First-principles data

Q: What does r²SCAN+rVV10 give for a neutral H$_{i}$ center in MnTlSbI$_6$ [P312] (27-atom simulation cell, with respect to the elemental phases)?
A: The defect formation enthalpy ΔH$_f$ is 1.3 eV.

Task: estimate the r²SCAN result for a neutral Sc$_{Co}$ center in Al$_8$Co$_4$Sc [I4/mmm] (26-atom simulation cell, with respect to the elemental phases).
Answer: defect formation enthalpy ΔH$_f$ 2.0 eV

Task: estimate the MACE-MPA-0 (machine-learned potential) result for a neutral Cd$_{i}$ center in CdCaBaSb$_2$ [Cmc2$_1$] (30-atom simulation cell, with respect to the elemental phases).
Answer: defect formation enthalpy ΔH$_f$ 0.7 eV

Q: What does HSE give for a neutral V$_{O}$ center (site 3 of 3) in MgCa$_3$O$_4$ [Pmmm] (32-atom simulation cell, with respect to the elemental phases) (remark: doubtful: it includes the strain energy of another functional's geometry)?
A: The defect formation enthalpy ΔH$_f$ is 6.6 eV.

Task: estimate the HSE result for a neutral V$_{Al}$ center (14-fold site) in Al$_8$Fe$_4$Lu [I4/mmm] (26-atom simulation cell, with respect to the elemental phases) (remark: doubtful: it includes the strain energy of another functional's geometry).
Answer: defect formation enthalpy ΔH$_f$ 2.0 eV

Task: estimate the GGA-PBEsol result for a neutral V$_{O}$ center (site 2 of 5) in zinc oxide [P3m1] (30-atom simulation cell, O-rich chemical potentials).
Answer: defect formation enthalpy ΔH$_f$ 3.8 eV

Q: What does MACE-MPA-0+D3(BJ) (machine-learned potential) give for a neutral V$_{O}$ center (next to 1 Ge and 2 Zr) in TiZr$_2$GeO$_8$ [C2/m] (36-atom simulation cell, with respect to the elemental phases)?
A: The defect formation enthalpy ΔH$_f$ is 4.6 eV.

Q: What does GGA-PBEsol give for a neutral V$_{Pt}$ center (site 4 of 4) in InPt$_9$Ti$_2$ [P4/mmm] (24-atom simulation cell, with respect to the elemental phases)?
A: The defect formation enthalpy ΔH$_f$ is 1.7 eV.